Calculated properties

crystal & case & method & remark & θ$_{vdW}$ & maximum gap diameter, d$_{max}$ [Å] & mean z$_{top}$ of the molecules above the surface [Å] \\
\hline
amorphous SiO2 with 4.1 OH per nm² & inhibitor layer of tris(dimethylamino)(methyl)silane (bound by SiMe(NMe2)3 + H* → SiC5H15N2* + C2H7N), 1.45 nm² cell, 0.7 molecules per nm² & r2SCAN+rVV10 & one patch of a glass that a learned potential made; the slab has a lower form & 0.31 & 8.6 & 3.5 \\